Computed values

tetragonal Ba₄AgIn(101) [P4/mmm], 15.9 Å film by HSE06 => calculated electronic band gap 0.00 eV
VPtSe₄, phosphorus substituting for selenium (P_Se) (site 3 of 4) in a sheet, 3.12% P by r2SCAN => thickness excluding van der Waals radii 3.404 Å, avg. dopant–NN distance (3 neighbors) 2.363 Å, relative variation of the area per atom -0.295 %
tetragonal HfAgGe₂(100) [P4/nmm], 9.6 Å film by TASK => WF 4.19 eV
tetragonal UMn₄P₂(001) [P4₂/mnm], 7.1 Å film by PBEsol+SOC (remark: doubtful) => specific surface energy 2.79 J/m2
orthorhombic Mg₅Rh₆Bi(010) [Cmmm], 19.8 Å film by r2SCAN => avg. NN distance rNN 2.673 Å, distance between the top and bottom atomic planes of the slab 18.04 Å, minimum atomic pair distance r_min 2.621 Å
rhombohedral Al₂B₂P₃Sb(112̄0) [R3m], 7.3 Å film by LDA => electron affinity (EA) 4.52 eV
rhombohedral V₃N₂(0001) [R3̄c], 4.7 Å film by LDA => WF 5.44 eV
tetragonal CoAl₃(100) [P4₂/mnm], 6.2 Å film by LDA => WF 4.48 eV